DFT results

Calculations on ordered Ta0.5Nb0.5N (P-6m2) with optB88-vdW yield a DOS within ~0.2 eV of EF of 0.191 states/eV per atom and an average Fermi velocity of 4.230 10⁵ m/s. With PW91, we obtain for the (11-20) InCuAgPd surface (P3m1) (9.1 Å thick layer) (remark: doubtful) a DOS within ~0.2 eV of EF of 0.468 states/eV per atom.